Simulation summary

slab model of the orthorhombic Pca21 Hf0.5Zr0.5O2 (001) surface (free-standing, 5 cation layers), polar c axis, alternating Hf/Zr layers, bare surfaces named for the polarization before relaxation | PBEsol on r2SCAN+rVV10 geometries (remark: not checked against measurements; the film left that phase as it relaxed, and what it became depends on the search) | slab energy in excess of the bulk crystal divided by the total area of both surfaces: 1.555 J/m^2 | relative energy ΔE referenced to monoclinic P21/c bulk: 569.2 meV per cation | difference in vacuum energy level, positively poled face minus negatively poled face: 0.05 eV
Si DB with three Si nearest neighbours near the interface of Si(001)/SiO2/HfO2, in the silicon layer, 0.7 Å away from interface 4 with SiO2, bottom (001) face | HSE (remark: one site in one model; this method failed its lab check) | vertical transition level relative to the Si valence band maximum, q = 0 → -1: 1.09 eV | relaxation energy after the vertical transition from charge 0 to -1: 0.31 eV | vertical transition level relative to the Si valence band maximum, q = -1 → 0: 0.36 eV | relaxation energy after the vertical transition from charge -1 to 0: 0.42 eV | ΔQ between the relaxed geometries of charge states 0 and -1: 2.9 amu^½ Å
amorphous InGaZnO4, O atom (neighbours Ga at 1.87 Å (which has 4 O), Ga at 2.02 Å (5 O), In at 2.27 Å (6 O), In at 2.45 Å (6 O)), defect-free, quenched sample 4, 1 eV broadening, energy scale calibrated to ZnO's measured peak | r2SCAN with a full core hole (remark: not checked against measurements; a learned potential made the glass) | absolute height of the 1st of 2 peaks in the oxygen K-edge absorption spectrum: 1.23 Mb | O K-edge absorption cross section at the 2nd of 2 peaks: 0.76 Mb
reaction RhO(EtCp)* → Rh(EtCp)* + O* on Rh(211) | harmonic transition-state theory on optB88-vdW//rev-vdW-DF2 (remark: the same calculation in rev-vdW-DF2 missed its lab check on barriers; the barrier may be far too high, as the path may not begin at the reactant's lowest pose) | log10 of the site-normalized backward rate constant in s⁻¹ at unit coverages, 300 °C: 7.9
aqueous cleavage of the Si-Si bond of SiH2-SiH2 in the ring SiH2(SiH2)3 (a cluster model of amorphous silicon) by F⁻, with 3 extra explicit water molecules and 1 M etchant, via an associative route other than the lowest route identified | LC-ωPBE-D3(BJ)/SMD//B3LYP-D4 (remark: this method missed its lab check) | largest free energy barrier at 25 °C measured from the reactants or any preceding minimum: 67.9 kJ mol⁻¹
gaseous PtF4, name: platinum tetrafluoride | CCSD(T)//ωB97X-D3(BJ) (remark: not checked against measurements) | first adiabatic ionization energy: 12.70 eV | vertical electron affinity: 5.09 eV | EA (adiabatic): 5.37 eV | anion vertical detachment energy: 5.60 eV
near-interface Si vacancy in a pseudomorphic Si0.5Ge0.5/Si(001) heterostructure, site with 4 bonded Si neighbours, 2.0 Å into Si from interface 1 | HSE (remark: one site in one model; one charge is only metastable; a nearby site is lower; a lower state of another sort isn't counted; this method missed its lab check) | trap energy ET − EV for the +2/+1 transition, with respect to the Si0.5Ge0.5 valence band: -0.42 eV | trap depth below the Si0.5Ge0.5 conduction band edge, +2/+1 transition: 1.15 eV | energy of the +2/+1 charge transition level above the valence-band maximum of silicon: 0.10 eV | E_CBM(Si) − ε(+2/+1): 1.03 eV | trap energy ET − EV for the +1/0 transition, with respect to the Si0.5Ge0.5 valence band: -0.30 eV | trap depth below the Si0.5Ge0.5 conduction band edge, +1/0 transition: 1.03 eV
the reaction BO* → B* + O* on Si-terminated CoSi2(111) | rev-vdW-DF2 (remark: this method missed its lab check; only an estimate, as no saddle converged) | forward activation barrier from the adsorbed reactant: 1.87 eV
amorphous In-Ga-Zn-O (In:Ga:Zn = 3:2:1), O atom (bonded to 2 Ga; 3.73 Å from the defect) at an O vacancy holding one H (charge +1; as H on metal; the missing O was bonded to 2 In, 1 Ga and 1 Zn; nearest metals Ga at 1.9 Å, Zn at 2.5 Å, In at 2.7 Å, In at 3.1 Å and In at 3.6 Å) | r²SCAN (remark: not checked against measurements; a learned potential made the glass; without the cell's charged background, about 0.2 eV higher per unit of positive charge; with the core hole its sign may differ) | initial-state O 1s core-level shift (CLS) from the mean O binding energy in the defect-free film: 0.20 eV | O 1s binding energy shift in the initial-state approximation, relative to the same atom without the defect: 0.21 eV
benzotriazole adsorbed on Si(100)-(2×1), with one H on each dimer atom, adsorbed without dissociation, 0.85/nm² | HSE06-D3//r2SCAN+rVV10 (remark: not checked against measurements) | ΔE_ads (negative means binding): -0.51 eV
180° DW on (10-10) in wurtzite-type Al0.704Sc0.296N, IDB*-type inversion domain wall (zigzag), one random occupation of a 216-site cell | LDA on r2SCAN+rVV10 geometries (remark: not checked against measurements) | domain-wall energy: 165 mJ/m² | average Peierls-type barrier for one-step motion of a flat domain wall: 352 mJ/m²
a 4-atom Ta cluster on TiN(111), with a full layer of O in the places of the next N, lowest form found, unreacted with the surface | r2SCAN+rVV10 (remark: this method missed its lab check; a much lower form may have been missed; a larger cell may hold a lower, longer shape; rests on an intact structure that is metastable against reacting with the surface; an idealized termination) | Eb/n relative to isolated adatoms (positive = attractive): -0.08 eV | detachment energy of one atom to an isolated adatom: 0.54 eV | formation energy per metal atom (reference: bulk metal): 2.56 eV | cohesive energy per atom of the adsorbed cluster, including its bonding to the surface, vs. free atoms (positive = bound): 5.75 eV | fragmentation energy, N → 2 + 2 atoms, both fragments adsorbed: 2.97 eV
net reaction Mo(CH2CHCH2)4(gas) + 8 O3(gas) → Mo(solid) + 12 CO2(gas) + 10 H2(gas) | r2SCAN+rVV10//rev-vdW-DF2 (remark: this method missed its lab check, putting depositions too far uphill) | electronic contribution to the reaction energy: -61.00 eV | reaction free energy at 200 °C with each gas at 1 bar: -70.39 eV | reaction free energy at 300 °C with each gas at 1 bar: -72.05 eV | reaction free energy at 400 °C with each gas at 1 bar: -73.71 eV
t-ZrO2 (001) slab in vacuum (P42/nmc, 6 cation layers), hkl for a 3.6 × 3.6 × 5.2 Å cell, ε_biax = -1.5%, bare | one-shot HSE06 on r2SCAN+rVV10 orbitals and geometries (remark: not checked against measurements) | specific surface energy (mean of both faces, relative to the equally strained crystal): 1.25 J/m^2 | total energy minus that of the strain-free bulk P21/c structure: 442.2 meV per cation | E_bulk(parent crystal, same strain) − E_bulk(monoclinic P21/c, unstrained): 117.3 meV per cation
CH3C(CH2)CH3/Ru(10-11) adsorption system | detailed balance with unit sticking on optB88-vdW//rev-vdW-DF2 (remark: the same calculation in rev-vdW-DF2 missed its lab check on binding energies) | log10 of the rate constant for desorption in s⁻¹ at 200 °C: 1.6 | log10 of the rate constant for desorption in s⁻¹ at 300 °C: 4.3 | log10 of the rate constant for desorption in s⁻¹ at 400 °C: 6.2
gas-phase ion-pair formation e⁻ + V(OMe)2 → V(OMe)⁺ + OCH3⁻ + e⁻ | PBE0-D3(BJ)//ωB97X-D3(BJ) (remark: not checked against measurements) | thermodynamic threshold (T = 0 K): 9.73 eV
Al(C2H5)/RuAl(100) (Al-terminated) | rev-vdW-DF2 | minimum Al-Al bond length between adsorbate and surface: 2.67 Å | shortest Al–Ru bond length between adsorbate and surface: 3.13 Å | shortest C–Al bond length between adsorbate and surface: 2.32 Å | d(Al–C) in the adsorbate: 2.16 Å | maximum C–H bond distance in the adsorbate: 1.12 Å | d_C–C of the adsorbed species: 1.53 Å
RhH(CO)3⁻ + CO⁺ ion-pair channel of gas-phase RhH(CO)4 under electron impact | r2SCAN-D4//ωB97X-D3(BJ) (remark: not checked against measurements) | thermodynamic threshold (T = 0 K): 13.31 eV
single Fe atom on free-standing ML 1H-MoS2 with a pair of nearest-neighbour vacant S columns | RPBE on r2SCAN+rVV10 geometries (remark: the same calculation in r2SCAN+rVV10 missed its lab check) | maximum binding energy over all sites, relative to the free atom (positive = bound): 3.43 eV | transition-state energy relative to the isolated atom, for passage through the sheet: -1.63 eV | energy of the lowest-energy site referenced to the adatom on the pristine sheet: -1.85 eV | energy at the top of the pass-through path measured from the adatom state on the pristine monolayer: -0.06 eV
the aqueous cleavage of the Ge-O bond of Ge(OH)3-OSiH3 (a cluster model of SiGe's oxide) by HF2⁻, 3 further explicit waters, etchant at 1 mol/L, associative path | ωB97M-V/C-PCM//B3LYP-D4 (remark: this method missed its lab check; the change with temperature is unreliable) | log10(k_Eyring/s⁻¹) per bond at 80 °C with 1 mol/L etchant: 6.9
PtSi [Pnma, orthorhombic], freestanding 0.45-nm-diameter nanowire oriented along the [100] direction, 6-atom Pt3Si3 repeat unit | PBEsol on rescaled r2SCAN geometries (remark: not checked against measurements; partly reconstructed from the ideal cut) | energy per atom relative to the bulk crystal at 0 K: 1.569 eV atom⁻¹ | excess energy per unit nominal surface area at 0 K: 1.90 J/m^2
GeH3Br⁺ → H⁺ + GeH2Br in the gas phase | ωB97M-V//ωB97X-D3(BJ) (remark: not checked against measurements) | dissociation energy D_0: 6.75 eV
β-Si3N4 [P63/m], As on N's site, in its lowest form at each charge | r²SCAN (remark: not checked against measurements) | lowest principal elastic dipole moment at charge +2 and EF = Ev (positive sign: defect expands the lattice): 1.8 eV | intermediate principal value of the elastic dipole tensor (positive = expansive) for charge state +2, Fermi level at the VBM: 34.2 eV | elastic dipole tensor, max. principal value (q = +2, EF at VBM, > 0 for expansion): 34.2 eV
Co [P63/mmc, hexagonal], H atoms randomly occupying interstitial sites, concentration of 3.1 per 100 lattice sites, magnetic moments initialized parallel | GGA-PBEsol | rms displacement u_rms of atoms from their lattice sites: 0.02 Å | largest principal strain against the perfect crystal at equal volume (in any cell, uncertain by up to 2 points): 0.1 % | average number of Co neighbors per interstitial atom: 6